Computed values

1. BVO₄ (space group I4₁/amd, no. 141): PET-MAD-S 1.6 (machine-learned potential) elastic constant C44 180.5 GPa, Poisson's ratio (Voigt–Reuss–Hill average) 0.246, polycrystalline longitudinal elastic wave velocity vl 10.35 km/s, speed of sound (shear waves, polycrystal) 6.010 km/s, elastic Debye temperature θD 994.5 K
2. HfRhPdCu (space group Pmmm): r²SCAN+D3(BJ)-ATM enthalpy of formation -0.70 eV per atom